DFT results

Calculations on the reaction Si-N + NH3 → Si-NH2 + H-N of one molecule with one Si-N bond in amorphous-phase Si<sub>4</sub>O<sub>5</sub>N<sub>2</sub> (minimum encountered when sampling such bonds) with rev-vdW-DF2 on r2SCAN+rVV10 geometries (remark: the same calculation in r2SCAN+rVV10 missed its lab check on reaction energies; a learned potential made the glass) yield a reaction energy (from the free gas and the empty glass, negative if favourable) of -1.43 eV.
Calculations on a shorted PbZr<sub>0.5</sub>Ti<sub>0.5</sub>O<sub>3</sub> FeCAP (P4mm phase, (001) orientation) with SrO-terminated SrMoO<sub>3</sub>(001) on both sides (17 cation planes thick, ending in (Zr,Ti)O2, ordered alloy, cubic perovskite SrMoO3 strained to fit the film, abrupt single-domain model) with TASK on r2SCAN+rVV10 geometries (remark: the same calculation in HSE06 missed its lab check; carriers spilled into the film in r2SCAN+rVV10, so barriers and fields reflect a pinned band edge, not the interface) yield an electron barrier (interface that the polarization points away from) of 1.61 eV, an electron barrier (interface that the polarization points toward) of -0.56 eV, a hole barrier (interface that the polarization points away from) of 1.83 eV and a hole barrier (interface that the polarization points toward) of 4.00 eV.
With LAK on r2SCAN geometries, we obtain for an O atom (bonded to 2 In, 1 Ga and 1 Zn; 2.26 Å from the defect) at an O vacancy holding one H (charge +1; as H on metal; the missing O was bonded to 2 In and 2 Ga; nearest metals Ga at 1.8 Å, Ga at 2.1 Å, In at 2.5 Å, In at 2.5 Å and Zn at 3.2 Å) in a-In–Ga–Zn–O with cation ratio In:Ga:Zn = 4:2:3 (remark: such values missed their lab check; a learned potential made the glass) a quadrupole coupling C_Q of ¹⁷O of 2.65 MHz.
With DD-PBE0 on HSE06 geometries, we obtain for substitutional nitrogen on the oxygen site adjacent to a vacant oxygen site in monoclinic HfO<sub>2</sub> [P2<sub>1</sub>/c] (charge 0, spin 1/2, on the O site with 4 Hf at a mean 2.20 Å and the O site with 3 Hf at a mean 2.08 Å, about C1 symmetry, nucleus: Hf with 5 O at 2.05 to 2.25 Å and 1 N at 2.08 Å, 3.44 Å from the atom with the most spin) a net spin on the atom (in its Voronoi cell) of 0.171 electrons.
With r²SCAN, we obtain for O migration by the interstitial mechanism in IrSi [Pnma] (at the highest saddle for diffusion along [010], O next to 3 Si and 1 Ir, host Si displaced off the lattice sites) a shortest O-Si distance of 1.72 Å, a shortest O-Ir distance of 2.05 Å, a distance of O from the nearest ideal Si site (a vacated one) of 1.18 Å and a length of O's hop of 1.32 Å.
Calculations on interstitial O in amorphous In-Ga-Zn oxide (In:Ga:Zn = 2:3:1) (at a site where it rests at charge 0 as a peroxide ion, with O bonded to In at 2.13 Å, In at 2.19 Å, and O bonded to Ga at 2.00 Å, Zn at 2.01 Å, Fermi level at the conduction band minimum, against ½O2) with HSE06 (remark: a learned potential made the glass; not checked against measurements, and a related check on crystals missed; one site in one model) yield a formation energy (charge 0) of 1.00 eV and a formation energy (charge -2) of -0.68 eV.
Calculations on substitutional phosphorus on the silicon site adjacent to a native carbon interstitial in 4H-SiC [P6<sub>3</sub>mc] (polytype 4H, total charge Q = 0, local symmetry Cs) with PBEsol at r2SCAN's lattice yield a bond length C-C (at the defect) of 1.402 Å and a bond length P-C (the shortest at the defect) of 1.675 Å.
Calculations on an O atom (bonded to 2 Ga at 1.77 to 1.79 Å with an angle of 118°; 0.8 Å into the β-Ga2O3 from the interface) in a stack of amorphous-SiO<sub>2</sub>/β-Ga<sub>2</sub>O<sub>3</sub>(010) stack with HSE06 (remark: one small model of the interface) yield an intrinsic-atomic-orbital (IAO) charge of O (ground state) of -0.83 e.